Computed values

Fe2Pd5Ni2Si (P4/mmm) / PET-OMat-S (machine-learned potential) / lowest optical phonon at the zone centre (negative if imaginary): 50.95 cm⁻¹
ZrWGe (P4/nmm) / PBEsol / density of states within about 0.2 eV of the Fermi level: 0.641 states/eV per atom
Ga2Al3InN6 (P1) / PBEsol / lattice constant a: 5.525 Å / lattice constant b: 5.528 Å / lattice constant c: 5.533 Å / density: 5.040 g/cm³ / mean distance to the nearest neighbour: 1.917 Å
Tl2SnSe3 (P-1) / HSE06 / calculated smallest direct gap: 1.341 eV; vs observed: Tl2SnSe3 (Pnma): band gap = 1.3 eV
NaCuGa2Te4 (I-42m) / r2SCAN / volume: 30.5 Å³/atom
MoIrAu (P21/m) / HSE06 (remark: without LO-TO splitting) / highest zone-center phonon frequency: 213 cm-1
NpNi2Pb2 (I4/mmm) / PET-OMat-S (machine-learned potential) / volume: 21.6 Å³/atom
Nb5Sb (Cmmm) / r2SCAN / density of states within about 0.2 eV of the Fermi level: 0.760 states/eV per atom
KAl6 (Pm-3m) / HSE06 / density of states within about 0.2 eV of the Fermi level: 0.431 states/eV per atom
MgZn6S6Se (R3m) / PBEsol+D3 / mean electron effective mass: 0.16 m_e
ZnAs2Te (R3m) / rev-vdW-DF2 / mean electron effective mass: 0.20 m_e
Mn2Ga5 (P4/mbm), -1.5% biaxial strain in the (001) plane / r2SCAN / strain normal to the (001) plane: 0.445 %